Computed values

compound, symmetry, case, functional, remark, result
In3GaPAs3, P3m1, -1.5% biaxial strain in the (0001) plane, rMS-RPBEl, -, energy difference ΔE with respect to the unstrained lattice 5.483 meV per atom; average in-plane stress (tensile positive) -2.225 GPa
Rh3ReAs4, Pm, -2% biaxial strain in the (001) plane, PET-OMAD-S (machine-learned potential), -, energy difference ΔE with respect to the unstrained lattice 10.01 meV per atom; average in-plane stress (tensile positive) -5.116 GPa
tantalum arsenide (TaAs), "I4_1md, tetragonal", "+1.8% shear, axes [110] and [001]", DFT (LDA), -, energy difference ΔE with respect to the unstrained lattice 1.540 meV per atom; shear stress 1.617 GPa
zirconium silicon sulfide (ZrSiS), "P4/nmm, tetragonal", biaxially strained by -3% in the (110) plane, PET-OMat-S+D3(BJ) (machine-learned potential), -, energy difference ΔE with respect to the unstrained lattice 33.24 meV per atom; average in-plane stress (tensile positive) -11.60 GPa
γ-GaSe, R3m, "+2.4% uniaxial strain along [1-100], other dimensions held", DFT (LDA), -, energy difference ΔE with respect to the unstrained lattice 4.088 meV per atom; axial stress under uniaxial loading (tensile positive) 2.215 GPa
Ni3IrGe2Si2, "Pm, monoclinic", uniaxial [001] strain of -2.4%, PET-OMat-S (machine-learned potential), -, energy difference ΔE with respect to the unstrained lattice 2.837 meV per atom; axial stress under uniaxial loading (tensile positive) -2.685 GPa
Sc5RbTe4Se4, "Cm, monoclinic", "under biaxial strain of +3.6% in the (001) plane, other dimensions fixed", DFT (PBEsol), -, energy difference ΔE with respect to the unstrained lattice 18.10 meV per atom; average in-plane stress (tensile positive) 2.759 GPa
intermetallic Rh4CuAl5, "P4/mmm, tetragonal", "under biaxial strain of +2.4% in the (001) plane, other dimensions fixed", PET-OMat-S (machine-learned potential), -, energy difference ΔE with respect to the unstrained lattice 17.15 meV per atom; average in-plane stress (tensile positive) 7.998 GPa
intermetallic TaMo7, "P4/mmm, tetragonal", uniaxial [110] strain of -1.6%, SevenNet-0 (machine-learned potential), -, energy difference ΔE with respect to the unstrained lattice 1.611 meV per atom; axial stress under uniaxial loading (tensile positive) -1.963 GPa
Cd4HgZnTe6 (cadmium mercury zinc telluride), "P3m1, trigonal", "uniaxially strained by +3% along [0001], zero transverse strain", DFT (r2SCAN), -, energy difference ΔE with respect to the unstrained lattice 6.602 meV per atom; axial stress under uniaxial loading (tensile positive) 2.162 GPa
In6AsP5, "P31m, trigonal", "+4.5% shear, axes [11-20] and [1-100]", GFN1-xTB (tight binding), -, energy difference ΔE with respect to the unstrained lattice 4.013 meV per atom; shear stress 1.089 GPa
NaLiZnO2 (sodium lithium zinc oxide), "P3m1, trigonal", uniaxial [0001] strain of -2.4%, MACE-MPA-0 (machine-learned potential), -, energy difference ΔE with respect to the unstrained lattice 2.187 meV per atom; axial stress under uniaxial loading (tensile positive) -2.578 GPa
HfSi5N8, "I-4, tetragonal", "under biaxial strain of +3% in the (001) plane, other dimensions fixed", DFT (r2SCAN), -, energy difference ΔE with respect to the unstrained lattice 30.98 meV per atom; average in-plane stress (tensile positive) 15.30 GPa
Fe2NiB (iron nickel boride), "Pnma, orthorhombic", "+3% shear, axes [001] and [100]", PET-OMat-S (machine-learned potential), -, energy difference ΔE with respect to the unstrained lattice 2.625 meV per atom; shear stress 2.890 GPa
Ni4Hf8As3P, "Cm, monoclinic", biaxially strained by +1.5% in the (001) plane, SevenNet-l3i5 (machine-learned potential), -, energy difference ΔE with respect to the unstrained lattice 3.592 meV per atom; average in-plane stress (tensile positive) 2.238 GPa
Zr3PtS6Se2, P3m1, "-4.5% biaxial strain in the (0001) plane, other dimensions held", rev-vdW-DF2, -, energy difference ΔE with respect to the unstrained lattice 50.94 meV per atom; average in-plane stress (tensile positive) -8.453 GPa
intermetallic Fe6PtPd, "Fm-3m, cubic", "uniaxially strained by +1.5% along [001], zero transverse strain", DFT (PBEsol), -, energy difference ΔE with respect to the unstrained lattice 1.821 meV per atom; axial stress under uniaxial loading (tensile positive) 3.433 GPa
D022 vanadium trialuminide, "I4/mmm, tetragonal", "+3.6% shear, axes [100] and [001]", PET-OMAD-S (machine-learned potential), -, energy difference ΔE with respect to the unstrained lattice 5.227 meV per atom; shear stress 3.319 GPa
intermetallic Ti2Sn, "P6_3/mmc, hexagonal", biaxially strained by -1.2% in the (10-10) plane, hybrid DFT (HSE06), -, energy difference ΔE with respect to the unstrained lattice 4.266 meV per atom; average in-plane stress (tensile positive) -3.312 GPa
Ga2Al4AsBi5, "P3m1, trigonal", biaxially strained by -1% in the (11-20) plane, MACE-MPA-0 (machine-learned potential), -, energy difference ΔE with respect to the unstrained lattice 1.505 meV per atom; average in-plane stress (tensile positive) -0.775 GPa
Rb2PdH6 (rubidium palladium hydride), "Fm-3m, cubic", biaxially strained by +0.5% in the (001) plane, DFT (r2SCAN), -, energy difference ΔE with respect to the unstrained lattice 0.072 meV per atom; average in-plane stress (tensile positive) 0.132 GPa
rock salt zinc oxide, -, uniaxial [111] strain of -0.5%, rigid-ion Morse (force field), -, energy difference ΔE with respect to the unstrained lattice 0.215 meV per atom; axial stress under uniaxial loading (tensile positive) -1.520 GPa
CuGaTeS, Cc, "+2% biaxial strain in the (001) plane, other dimensions held", DFT (PBEsol), doubtful: two programs disagree under PBEsol, energy difference ΔE with respect to the unstrained lattice 7.602 meV per atom
intermetallic Zr8MnNi, "C2/m, monoclinic", uniaxial [010] strain of +0.75%, PET-OMat-S (machine-learned potential), -, energy difference ΔE with respect to the unstrained lattice 0.356 meV per atom; axial stress under uniaxial loading (tensile positive) 0.749 GPa
iridium trioxide (IrO3), "R-3c, rhombohedral", biaxially strained by -1% in the (11-20) plane, MACE-MPA-0 (machine-learned potential), -, energy difference ΔE with respect to the unstrained lattice 1.690 meV per atom; average in-plane stress (tensile positive) -2.426 GPa
intermetallic Ta2Co, "I4/mcm, tetragonal", uniaxial [001] strain of +1.6%, DFT (PBEsol), -, energy difference ΔE with respect to the unstrained lattice 3.727 meV per atom; axial stress under uniaxial loading (tensile positive) 4.916 GPa
RuIrO4, Pmn21, -1.2% biaxial strain in the (001) plane, MS1, -, energy difference ΔE with respect to the unstrained lattice 3.417 meV per atom; average in-plane stress (tensile positive) -4.110 GPa
theta-Al2Cu, I4/mcm, -2.25% uniaxial strain along [100], hybrid DFT (HSE06), -, energy difference ΔE with respect to the unstrained lattice 3.783 meV per atom; axial stress under uniaxial loading (tensile positive) -3.031 GPa
MnFe5GeGa, "Amm2, orthorhombic", uniaxial [010] strain of +0.5%, hybrid DFT (HSE06), doubtful, energy difference ΔE with respect to the unstrained lattice 0.267 meV per atom; axial stress under uniaxial loading (tensile positive) 0.927 GPa
chromium gallium carbide MAX phase, -, "under biaxial strain of -3% in the (0001) plane, other dimensions fixed", PET-MAD-S 1.6 (machine-learned potential), -, energy difference ΔE with respect to the unstrained lattice 30.34 meV per atom; average in-plane stress (tensile positive) -15.73 GPa
intermetallic Au9In4, "P-43m, cubic", "under biaxial strain of +3% in the (001) plane, other dimensions fixed", PET-OMat-S (machine-learned potential), -, energy difference ΔE with respect to the unstrained lattice 17.04 meV per atom; average in-plane stress (tensile positive) 4.067 GPa
CoAl6Ge2 (cobalt aluminum germanide), "P-6, hexagonal", uniaxial [11-20] strain of -4.5%, MACE-MPA-0 (machine-learned potential), -, energy difference ΔE with respect to the unstrained lattice -1.350 meV per atom; axial stress under uniaxial loading (tensile positive) 0.140 GPa